[r²SCAN+rVV10] Ti_3 on monolayer h-BN, unreacted with the surface (remark: this method missed its lab check): energy of the heaped or upright form less the flat-lying form = 1.25 eV
[HSE06 on r²SCAN+rVV10 geometries] freestanding GaN thin film with (10-10) orientation and 2 cation layers derived from the wurtzite structure (P63mc), bare (remark: not checked against measurements; the film left that phase as it relaxed, and what it became depends on the search; the k-mesh can miss a band edge): ionization energy averaged over both surfaces = 6.41 eV, χ (mean of both faces) = 3.02 eV, calculated Eg (counting any surface states) = 3.39 eV
[HSE06] ordered Hf0.5Zr0.5O2 [Pc, monoclinic], nitrogen interstitial (N_{i}), polar orthorhombic phase, Hf and Zr in alternate (001) planes, charge 0, spin 1/2, about C1 symmetry, nucleus: O with 2 Zr at 2.10 to 2.37 Å and 2 Hf at 2.13 to 2.21 Å, 2.64 Å from the atom with the most spin: smallest-magnitude principal value of the ¹⁷O hyperfine tensor = -7.27 MHz, ¹⁷O HFC principal value Aii (second largest in magnitude) = -7.36 MHz, largest-magnitude principal value of the ¹⁷O hyperfine tensor = -16.5 MHz, core correction A1c to the ¹⁷O Fermi-contact hyperfine coupling = 2.15 MHz
[PBEsol] Ti impurity at the Σ9 (114)[1-10] symmetric tilt grain boundary in body-centered cubic Mo, one solute atom per 0.84 nm² (remark: the same calculation in r2SCAN missed its lab check): min E_seg vs. substitutional solute in bulk Mo (E_seg < 0: segregation favored) = -0.20 eV
[HSE06 ΔSCF on r²SCAN+rVV10 geometries] non-crystalline HfO2 carrying 6.7 OH per nm² of surface, N atom (bonded to 2 C and Hf, and to Hf of the surface) of intact adsorbed HfCp(NMe2)3, coverage 0.84 per nm² (remark: not checked against measurements; one small patch, and a learned potential made the glass; at best metastable, as a reacted form is lower; a bond of the surface opens): N 1s BE shift with respect to N attached to 2 C and one Hf in the free CpHf(NMe2)3 molecule = -0.12 eV
[HSE06 + Boltzmann transport with a constant mean free path] tetragonal Nb5Ge3, r2SCAN structure (remark: the same calculation in r2SCAN missed its lab check): low-field ordinary Hall constant at 295 K for a field applied along the a direction (positive if hole-like) = -2.54 ×10⁻¹⁰ m³/C, ordinary weak-field Hall coefficient at 295 K with the field along the c axis (negative for electron-like carriers) = 0.956 ×10⁻¹⁰ m³/C, ordinary Hall effect (OHE) coefficient averaged over orientations at 295 K (weak field, negative for electrons) = -1.38 ×10⁻¹⁰ m³/C
[CCSD(T)//ωB97X-D3(BJ)] ionizing collision of an electron with a free CaBr molecule yielding Ca + Br⁺ + 2e (remark: not checked against measurements): 0 K thermochemical threshold energy = 15.14 eV
[B2GP-PLYP-D3(BJ)//ωB97X-D3(BJ)] ion-pair production in the gas phase (e + LuH2 → LuH⁺ + H⁻ + e) (remark: not checked against measurements): 0 K thermochemical threshold energy = 8.26 eV
[r²SCAN+rVV10//rev-vdW-DF2] Rh(acac)(cod) adsorbed on Rh(111) precovered with 2.5 CH3 per nm², 1.57 nm² cell, acac: acetylacetonate, cod: 1,5-cyclooctadiene (remark: the same calculation in rev-vdW-DF2 missed its lab check on clean surfaces; the layer rearranges into a higher form than its reference, and a lower one may exist; the search may have missed a lower arrangement of the layer; the slab's lower magnetic state isn't used): binding energy to the surface (negative if bound) = -2.95 eV, change in adsorption energy relative to the clean surface (positive = weaker binding) = 0.42 eV
[B3LYP-D4/C-PCM] first transition state in the aqueous cleavage of the Si-Si bond of Si(SiH3)2(OH)-SiH3 (a cluster model of silicon) by two HF, 3 further explicit waters, etchant at 1 mol/L, its parts already together, associative path; at this point: Si-F forms and 3 H transfers: r(Si–Si_leaving) = 2.408 Å, magnitude of the imaginary wavenumber = 135 cm⁻¹, interatomic distance r(Si-F) for the developing bond = 2.065 Å, forming bond–leaving group bond angle = 179 °
[transition-state theory on rev-vdW-DF2//r²SCAN+rVV10] non-crystalline Al2O3 with 7.2 surface OH groups per square nanometer, reaction CHO2* + H* → H2 + CO2* at a full inhibitor layer of HCOOH (bound by HCOOH + OH* → CHO2* + H2O; 4.5 per nm²), 1.11 nm² cell (remark: r2SCAN+rVV10 missed its lab check on layers' densities and losses; one patch of a glass that a learned potential made; the initial surface has a lower form; the slab has a lower form; with estimated vibrations): 250 °C rate constant in the forward direction, as log10(k/s⁻¹) = -3.2
[HSE06 (relaxed in HSE06)] interstitial O in amorphous Ga-Zn-O with an Ga/Zn atomic ratio of 1/2, at a site where it rests at charge 0 as a peroxide ion, with O bonded to Ga at 1.90 Å, Zn at 2.08 Å, and O bonded to Zn at 1.92 Å, Zn at 1.98 Å (remark: a learned potential made the glass; not checked against measurements, and a related check on crystals missed; the RPA puts such levels lower in energy; one site in one model): Ec − ε(0/2-) = 1.07 eV
[RPBE//r²SCAN+rVV10] clean tungsten (110) surface, reaction Ti(NMe2)4 → Ti(NMe2)3* + NMe2* (dissociative adsorption), 1.13 nm² cell (remark: not checked against measurements): adsorption energy prior to reaction, negative for binding = -0.10 eV, energy change on going from the separated reactants to the product = 0.16 eV, reaction energy ΔE, separated reactants → product, at the most favorable site found = -0.80 eV
[r2SCAN] amorphous In-Ga-Zn oxide (In:Ga:Zn = 1:3:2), O atom (of a hydroxyl; neighbours Ga at 2.05 Å (which has 5 O), In at 2.28 Å (5 O), In at 2.34 Å (6 O); H at 0.991 Å; 0.99 Å from the defect) at interstitial H (charge +1; as a hydroxyl; nearest metals Ga at 2.4 Å, Zn at 2.6 Å, In at 2.6 Å, Ga at 2.7 Å and Zn at 2.9 Å) (remark: not checked against measurements; a learned potential made the glass; without the cell's charged background, about 0.2 eV higher per unit of positive charge; with the core hole its sign may differ): initial-state ΔBE(O 1s) vs. the O mean in the defect-free film = 0.88 eV, initial-state O 1s core-level shift (CLS) from the same atom's binding energy in the pristine structure = 1.36 eV
[r2SCAN] Er-doped wurtzite AlN with Er on 25% of cation sites, stress-free, one quasi-random Al36Er12N48 cell, single domain (remark: not checked against measurements): stiffness matrix element C11 = 294 GPa, stiffness matrix element C12 = 134 GPa, stiffness matrix element C13 = 119 GPa, stiffness matrix element C33 = 264 GPa, stiffness matrix element C44 = 90 GPa
[transition-state theory on rev-vdW-DF2//r²SCAN+rVV10] bare Cu(111), reaction Hf(NMe2)4 → Hf(NMe2)3* + NMe2* (Hf(NMe2)4 = tetrakis(dimethylamido)hafnium) at a full inhibitor layer of methanethiol (bound by MeSH → CH3S* + ½ H2; 6.1 per nm²), less one molecule per cell,, 1.48 nm² cell, gas at 10 Pa (remark: not checked against measurements; the inhibitors move aside, over an unknown barrier; with estimated vibrations): log10 of the rate constant from the adsorbed state in s⁻¹ at 250 °C = 6.4